Relaxed structures from a DFT study of Ti on C's site at the 90° Shockley partial in C (Fd-3m)

They can include metastable forms and reference structures, such as a clean host or a free molecule. Learned potentials proposed many of the starting structures, and made any amorphous part.

The defect in the dipole's cell (C575Ti), relaxed in r2SCAN:
576
Lattice="12.3639 -12.4029 0.0097 13.8274 12.4029 -0.0127 0 0 10.0687" pbc="T T T"
C 12.92 -10.57 0.016
C 14.333 -10.039 0.017
C 9.908 -8.524 0.012
C 14.277 -8.495 0.013
C 11.361 -7.994 0.012
C 15.702 -7.966 0.01
C 6.92 -6.461 0.011
C 11.34 -6.441 0.009
C 15.692 -6.439 0.01
C 12.801 -5.926 0.009
C 17.135 -5.938 0.007
C 12.822 -4.38 0.008
C 17.159 -4.414 0.019
C 14.289 -3.871 0.01
C 18.601 -3.929 0.029
C 5.402 -3.848 0.003
C 9.899 -3.844 0.005
C 22.832 -2.423 0.004
C 9.961 -2.291 0.007
C 14.341 -2.324 0.019
C 2.358 -1.814 0.015
C 11.479 -1.79 0.006
C 15.795 -1.817 0.032
C 2.192 -0.248 0.033
C 11.63 -0.244 0.016
C 0.703 0.264 0.015
C 4.979 0.312 0.047
C 13.115 0.264 0.003
C 13.255 1.81 0.004
C 22.365 1.761 0.006
C 4.833 1.886 0.008
C 9.001 1.921 0.018
C 19.255 2.24 0.035
C 14.743 2.324 0.001
C 23.804 2.329 0.004
C 10.433 2.373 0.006
C 19.267 3.822 0.015
C 10.49 3.897 0.006
C 14.816 3.868 0.001
C 7.64 4.421 -0.001
C 11.935 4.395 0.003
C 16.301 4.376 0.002
C 20.755 4.354 0.005
C 7.652 5.915 0.015
C 11.958 5.927 0.003
C 16.318 5.929 0
C 9.088 6.425 0.017
C 13.401 6.444 0
C 17.789 6.448 0.002
C 9.085 7.938 0.029
C 13.383 7.984 -0.002
C 17.768 8.012 -0.002
C 10.507 8.459 0.001
C 14.82 8.509 -0.002
C 14.755 10.054 -0.003
C 11.857 10.542 -0.008
C 18.637 -2.375 0.108
C 20.081 -1.932 0.131
C 8.778 0.44 0.173
C 20.404 -0.453 0.411
C 7.274 0.451 0.843
C 21.897 -0.446 1.089
C 6.948 1.935 1.14
C 7.663 -3.815 1.233
C 7.675 -2.236 1.203
C 9.264 -1.744 1.249
C 18.1 -0.295 1.24
C 24.736 0.245 1.247
C 15.288 0.259 1.244
C 5.484 4.45 1.233
C 10.745 -10.588 1.269
C 12.172 -10.052 1.273
C 12.106 -8.506 1.27
C 16.426 -8.475 1.263
C 9.147 -8.026 1.27
C 13.544 -7.983 1.27
C 9.129 -6.45 1.265
C 13.526 -6.441 1.268
C 17.847 -6.447 1.259
C 19.292 -5.967 1.271
C 6.18 -5.936 1.269
C 10.604 -5.927 1.268
C 14.973 -5.927 1.267
C 19.298 -4.463 1.282
C 10.62 -4.367 1.267
C 14.995 -4.391 1.267
C 6.171 -4.347 1.259
C 20.728 -3.971 1.316
C 12.104 -3.861 1.268
C 16.446 -3.892 1.271
C 3.129 -2.32 1.275
C 12.166 -2.313 1.27
C 16.502 -2.35 1.279
C 17.962 -1.875 1.319
C 22.123 -1.944 1.263
C 4.589 -1.762 1.283
C 13.65 -1.804 1.269
C 13.792 -0.256 1.258
C 4.435 -0.202 1.343
C 9.517 -0.195 1.311
C 2.889 0.291 1.304
C 10.974 0.281 1.282
C 19.904 1.706 1.334
C 11.104 1.829 1.268
C 15.444 1.802 1.256
C 2.711 1.853 1.269
C 21.533 2.222 1.27
C 12.566 2.332 1.264
C 16.973 2.304 1.258
C 4.1 2.399 1.26
C 8.331 2.463 1.252
C 21.492 3.82 1.261
C 8.353 3.945 1.263
C 12.638 3.874 1.261
C 17.028 3.854 1.261
C 18.528 4.349 1.273
C 9.79 4.418 1.265
C 14.102 4.387 1.259
C 9.806 5.93 1.27
C 14.125 5.931 1.259
C 18.534 5.93 1.263
C 11.241 6.438 1.264
C 15.585 6.449 1.258
C 11.228 7.965 1.263
C 15.565 7.999 1.257
C 12.651 8.494 1.258
C 17.02 8.53 1.258
C 12.592 10.034 1.253
C 14.002 10.568 1.255
C 13.851 12.138 1.254
C 20.727 -2.472 1.356
C 19.556 0.168 1.469
C 7.372 -0.165 2.317
C 22.49 0.199 2.442
C 6.207 2.462 2.436
C 12.923 -10.569 2.531
C 14.335 -10.037 2.534
C 9.905 -8.528 2.527
C 14.277 -8.496 2.529
C 11.359 -7.996 2.527
C 15.701 -7.971 2.525
C 6.919 -6.462 2.527
C 11.339 -6.443 2.526
C 15.689 -6.445 2.524
C 8.392 -5.924 2.521
C 12.799 -5.927 2.526
C 17.127 -5.943 2.519
C 12.82 -4.381 2.525
C 17.142 -4.429 2.524
C 8.397 -4.341 2.511
C 18.581 -3.963 2.53
C 14.285 -3.872 2.523
C 5.434 -3.817 2.523
C 9.893 -3.838 2.526
C 18.598 -2.47 2.539
C 22.829 -2.405 2.528
C 9.943 -2.28 2.53
C 14.347 -2.327 2.521
C 5.391 -2.221 2.515
C 2.351 -1.816 2.529
C 11.466 -1.787 2.532
C 15.811 -1.826 2.518
C 7.022 -1.702 2.451
C 15.943 -0.269 2.5
C 24.035 -0.293 2.482
C 2.187 -0.247 2.538
C 11.62 -0.243 2.545
C 17.403 0.212 2.469
C 0.708 0.264 2.522
C 13.114 0.267 2.529
C 13.255 1.813 2.521
C 17.654 1.762 2.532
C 22.335 1.762 2.502
C 4.808 1.937 2.526
C 8.97 1.867 2.517
C 10.419 2.349 2.524
C 14.744 2.327 2.515
C 23.795 2.32 2.51
C 19.262 3.822 2.55
C 10.482 3.886 2.522
C 14.816 3.872 2.516
C 6.205 3.958 2.473
C 7.637 4.444 2.51
C 11.932 4.389 2.52
C 16.302 4.384 2.516
C 20.755 4.351 2.525
C 7.644 5.945 2.522
C 11.956 5.923 2.52
C 16.32 5.937 2.515
C 9.087 6.432 2.532
C 13.401 6.442 2.518
C 17.796 6.457 2.518
C 9.083 7.939 2.547
C 13.383 7.983 2.516
C 17.779 8.03 2.514
C 10.504 8.467 2.525
C 14.819 8.507 2.515
C 14.752 10.052 2.513
C 11.852 10.547 2.508
C 19.983 -1.943 2.647
C 8.825 0.31 2.553
C 19.249 2.243 2.58
C 5.029 0.441 2.697
C 19.653 -0.45 2.938
C 6.521 0.447 3.376
C 18.147 -0.426 3.596
C 17.929 -1.922 3.727
C 21.946 -0.317 3.738
C 6.851 1.923 3.67
C 10.737 -10.59 3.783
C 12.168 -10.055 3.788
C 12.104 -8.508 3.787
C 16.424 -8.469 3.788
C 9.157 -8.009 3.787
C 13.542 -7.985 3.787
C 9.137 -6.444 3.782
C 13.525 -6.443 3.785
C 17.849 -6.446 3.773
C 19.291 -5.959 3.786
C 6.179 -5.937 3.785
C 10.607 -5.923 3.784
C 14.97 -5.93 3.783
C 10.622 -4.367 3.783
C 14.992 -4.397 3.781
C 19.297 -4.45 3.797
C 6.171 -4.35 3.779
C 20.731 -3.96 3.819
C 12.106 -3.86 3.783
C 16.438 -3.901 3.776
C 7.659 -3.816 3.77
C 16.489 -2.371 3.765
C 3.119 -2.329 3.781
C 12.171 -2.314 3.782
C 7.667 -2.233 3.752
C 22.096 -1.894 3.778
C 4.557 -1.763 3.779
C 13.654 -1.803 3.775
C 9.226 -1.744 3.81
C 13.796 -0.254 3.777
C 4.286 -0.195 3.84
C 24.73 0.245 3.753
C 2.839 0.285 3.806
C 10.925 0.287 3.818
C 15.28 0.262 3.759
C 11.095 1.83 3.788
C 15.437 1.808 3.772
C 2.706 1.856 3.786
C 12.565 2.33 3.78
C 16.956 2.322 3.765
C 21.582 2.294 3.79
C 4.1 2.414 3.786
C 8.295 2.382 3.756
C 8.335 3.907 3.764
C 12.637 3.874 3.779
C 17.021 3.864 3.772
C 21.524 3.85 3.781
C 5.487 4.447 3.751
C 9.78 4.4 3.777
C 14.102 4.386 3.776
C 18.523 4.36 3.789
C 9.8 5.921 3.783
C 14.125 5.929 3.776
C 18.531 5.934 3.78
C 11.239 6.431 3.777
C 15.584 6.447 3.775
C 11.227 7.958 3.777
C 15.563 7.996 3.773
C 12.65 8.492 3.773
C 17.016 8.526 3.773
C 12.592 10.036 3.769
C 14.004 10.569 3.77
C 13.855 12.138 3.761
C 20.724 -2.451 3.851
C 9.371 -0.2 3.858
C 20.126 1.731 3.855
C 20.497 0.181 3.987
C 6.428 -0.183 4.83
C 17.539 0.271 4.926
C 9.909 -8.524 5.047
C 14.277 -8.495 5.046
C 11.361 -7.993 5.046
C 15.702 -7.966 5.043
C 6.92 -6.46 5.046
C 11.34 -6.441 5.044
C 15.692 -6.438 5.04
C 8.395 -5.926 5.038
C 12.801 -5.926 5.044
C 17.135 -5.938 5.032
C 12.822 -4.38 5.043
C 17.156 -4.413 5.032
C 8.402 -4.35 5.028
C 14.289 -3.87 5.038
C 5.402 -3.848 5.038
C 9.9 -3.844 5.04
C 18.632 -2.365 4.988
C 22.826 -2.423 5.034
C 5.342 -2.293 5.028
C 9.962 -2.29 5.043
C 14.343 -2.323 5.026
C 11.479 -1.79 5.041
C 15.799 -1.813 4.998
C 6.797 -1.727 4.962
C 15.982 -0.259 4.984
C 24.083 -0.288 5.014
C 22.636 0.19 4.98
C 0.703 0.264 5.05
C 13.115 0.264 5.036
C 13.254 1.811 5.038
C 17.688 1.786 4.986
C 22.365 1.762 5.041
C 4.833 1.886 5.041
C 14.743 2.325 5.032
C 23.804 2.329 5.039
C 6.209 2.44 4.966
C 10.433 2.373 5.04
C 19.267 3.825 5.047
C 6.202 3.942 4.997
C 10.49 3.897 5.039
C 14.816 3.868 5.035
C 7.64 4.421 5.014
C 11.935 4.395 5.037
C 16.3 4.377 5.035
C 20.756 4.355 5.039
C 7.652 5.914 5.017
C 11.957 5.927 5.037
C 16.318 5.93 5.035
C 9.087 6.426 5.041
C 13.401 6.444 5.035
C 17.789 6.448 5.037
C 13.383 7.984 5.033
C 17.768 8.012 5.032
C 10.505 8.459 5.03
C 14.82 8.509 5.033
C 14.755 10.054 5.033
C 11.854 10.542 5.024
C 12.92 -10.57 5.05
C 14.333 -10.039 5.051
C 18.596 -3.924 5.05
C 20.077 -1.931 5.139
C 2.358 -1.814 5.05
C 2.192 -0.248 5.067
C 11.63 -0.244 5.051
C 4.979 0.313 5.08
C 9.001 1.921 5.051
C 19.256 2.246 5.062
C 9.082 7.939 5.057
C 8.778 0.44 5.207
C 20.401 -0.453 5.438
C 7.274 0.451 5.877
C 17.896 -1.688 6.02
C 21.89 -0.451 6.122
C 16.484 -2.308 6.229
C 7.675 -2.236 6.238
C 18.082 -0.234 6.204
C 6.948 1.936 6.173
C 10.745 -10.588 6.304
C 12.172 -10.053 6.307
C 12.106 -8.506 6.305
C 16.425 -8.48 6.295
C 9.147 -8.026 6.304
C 13.544 -7.984 6.304
C 9.13 -6.45 6.3
C 17.85 -6.463 6.279
C 13.528 -6.44 6.302
C 19.309 -6.009 6.268
C 6.18 -5.936 6.304
C 10.605 -5.927 6.303
C 14.977 -5.928 6.3
C 19.324 -4.522 6.289
C 10.621 -4.366 6.302
C 15.002 -4.387 6.299
C 6.171 -4.347 6.294
C 20.729 -3.981 6.343
C 12.108 -3.86 6.302
C 16.463 -3.893 6.279
C 7.664 -3.815 6.268
C 3.128 -2.321 6.309
C 12.175 -2.313 6.303
C 22.108 -1.951 6.291
C 4.589 -1.763 6.317
C 13.666 -1.802 6.295
C 9.266 -1.743 6.284
C 13.799 -0.256 6.288
C 9.518 -0.194 6.346
C 24.734 0.244 6.282
C 2.889 0.29 6.338
C 10.976 0.281 6.317
C 15.292 0.257 6.267
C 11.104 1.83 6.303
C 15.447 1.799 6.284
C 2.71 1.851 6.303
C 21.532 2.221 6.303
C 12.568 2.331 6.299
C 16.975 2.297 6.283
C 4.099 2.396 6.293
C 8.331 2.465 6.282
C 17.029 3.849 6.292
C 21.492 3.82 6.295
C 8.353 3.946 6.29
C 12.638 3.873 6.296
C 18.528 4.347 6.307
C 5.484 4.441 6.261
C 9.789 4.419 6.296
C 14.103 4.385 6.294
C 9.805 5.93 6.301
C 14.125 5.93 6.294
C 18.533 5.929 6.298
C 11.239 6.438 6.296
C 15.585 6.447 6.293
C 11.225 7.965 6.295
C 15.565 7.998 6.292
C 12.648 8.493 6.292
C 17.02 8.53 6.292
C 12.588 10.033 6.286
C 13.999 10.568 6.289
C 13.849 12.137 6.289
C 20.695 -2.478 6.392
C 4.435 -0.203 6.378
C 19.901 1.704 6.365
C 19.546 0.17 6.486
C 7.372 -0.164 7.351
C 8.397 -4.341 7.546
C 5.39 -2.221 7.549
C 7.022 -1.701 7.485
C 15.945 -0.261 7.533
C 24.031 -0.296 7.516
C 17.4 0.21 7.501
C 22.485 0.194 7.476
C 22.332 1.758 7.536
C 23.793 2.319 7.545
C 6.207 2.461 7.47
C 6.206 3.954 7.507
C 7.64 4.436 7.544
C 17.778 8.029 7.549
C 14.818 8.507 7.549
C 14.751 10.052 7.547
C 11.845 10.545 7.541
C 12.922 -10.571 7.566
C 14.333 -10.04 7.569
C 9.904 -8.529 7.561
C 14.275 -8.501 7.563
C 11.36 -7.996 7.562
C 15.698 -7.982 7.559
C 6.919 -6.463 7.562
C 15.685 -6.461 7.558
C 11.341 -6.442 7.56
C 17.12 -5.982 7.552
C 8.393 -5.924 7.555
C 12.803 -5.926 7.56
C 17.156 -4.495 7.559
C 12.827 -4.379 7.559
C 18.668 -4.27 7.566
C 14.298 -3.869 7.558
C 5.433 -3.818 7.557
C 9.894 -3.838 7.56
Ti 18.108 -2.591 7.553
C 22.819 -2.409 7.562
C 9.946 -2.28 7.565
C 14.364 -2.326 7.556
C 2.35 -1.817 7.563
C 11.474 -1.786 7.566
C 15.829 -1.8 7.551
C 2.186 -0.248 7.572
C 11.625 -0.243 7.58
C 0.707 0.263 7.556
C 8.825 0.312 7.587
C 13.121 0.265 7.563
C 13.259 1.81 7.556
C 17.656 1.756 7.568
C 4.808 1.935 7.56
C 8.969 1.87 7.551
C 19.247 2.237 7.614
C 10.419 2.35 7.558
C 14.749 2.322 7.55
C 19.261 3.818 7.584
C 10.481 3.887 7.556
C 14.819 3.867 7.551
C 20.755 4.349 7.559
C 11.932 4.389 7.555
C 16.304 4.375 7.551
C 7.652 5.927 7.556
C 11.954 5.923 7.554
C 16.321 5.933 7.551
C 9.088 6.427 7.566
C 13.399 6.441 7.552
C 17.796 6.454 7.553
C 9.083 7.935 7.581
C 13.381 7.982 7.55
C 10.501 8.464 7.559
C 20.005 -1.944 7.692
C 5.029 0.44 7.732
C 19.644 -0.481 7.961
C 6.521 0.447 8.411
C 18.134 -0.395 8.678
C 6.851 1.924 8.706
C 10.736 -10.591 8.817
C 12.168 -10.055 8.822
C 12.104 -8.508 8.822
C 16.423 -8.474 8.824
C 9.157 -8.011 8.821
C 13.543 -7.986 8.821
C 17.852 -6.462 8.82
C 9.137 -6.444 8.816
C 13.527 -6.442 8.82
C 6.179 -5.938 8.82
C 10.607 -5.923 8.818
C 14.975 -5.932 8.818
C 6.17 -4.35 8.813
C 10.624 -4.366 8.816
C 15 -4.394 8.818
C 12.11 -3.86 8.817
C 16.457 -3.906 8.834
C 7.659 -3.816 8.804
C 3.119 -2.33 8.815
C 12.179 -2.314 8.818
C 7.667 -2.233 8.786
C 22.094 -1.902 8.825
C 4.557 -1.764 8.813
C 13.668 -1.803 8.817
C 9.227 -1.744 8.843
C 13.803 -0.256 8.817
C 21.941 -0.323 8.774
C 24.729 0.244 8.787
C 2.839 0.284 8.841
C 15.287 0.258 8.806
C 11.095 1.83 8.822
C 15.442 1.801 8.813
C 2.706 1.854 8.821
C 12.566 2.33 8.814
C 16.96 2.304 8.812
C 21.578 2.29 8.825
C 4.099 2.412 8.822
C 8.295 2.384 8.794
C 21.522 3.848 8.815
C 8.335 3.909 8.805
C 12.637 3.873 8.813
C 17.024 3.854 8.812
C 5.487 4.438 8.791
C 9.78 4.4 8.814
C 14.103 4.384 8.811
C 18.524 4.355 8.825
C 9.799 5.92 8.82
C 14.125 5.928 8.81
C 18.531 5.931 8.815
C 11.238 6.431 8.813
C 15.585 6.445 8.809
C 11.226 7.957 8.812
C 15.563 7.995 8.807
C 12.649 8.492 8.808
C 17.016 8.525 8.807
C 12.589 10.035 8.803
C 14.002 10.568 8.804
C 13.854 12.137 8.794
C 19.309 -5.999 8.855
C 19.326 -4.506 8.858
C 20.738 -3.969 8.862
C 20.715 -2.456 8.893
C 16.473 -2.341 8.885
C 4.286 -0.195 8.875
C 9.372 -0.199 8.891
C 10.927 0.287 8.851
C 20.121 1.722 8.89
C 20.49 0.171 9.017
C 17.86 -1.775 9.109
C 6.428 -0.183 9.865
C 6.797 -1.727 9.996
C 24.083 -0.288 10.048
C 22.636 0.19 10.013
C 17.544 0.251 10.016
C 6.209 2.44 10.004
C 6.202 3.942 10.04
C 8.395 -5.927 10.072
C 8.402 -4.35 10.061
C 5.342 -2.294 10.062
C 15.982 -0.264 10.05
C 17.69 1.775 10.059
